* wurtzite AlN in P63mc, S on N's site next to Si on Al's site, charge +1, spin 1/2, about Cs symmetry, nucleus: Al with 4 N at 1.88 to 1.91 Å, 3.17 Å from the atom with the most spin, mean of 2 alike: r²SCAN on HSE06 geometries (remark: the isotropic part lacks core polarization) isotropic hyperfine parameter a for ²⁷Al 20.1 MHz, ²⁷Al anisotropic hyperfine constant b (A∥ = a + 2b) 1.45 MHz
* α-Al2O3, La–Cl defect pair (La_{Al}–Cl_{O}), charge 0, spin 1/2, about C1 symmetry, nucleus: Al with 6 O at 1.80 to 2.03 Å, 4.9 Å from the atom with the most spin: DD-PBE0 on HSE06 geometries (remark: this charge is never the stable one; the isotropic part lacks core polarization) isotropic hyperfine parameter a for ²⁷Al 36.5 MHz, ²⁷Al anisotropic hyperfine constant b (A∥ = a + 2b) 1.37 MHz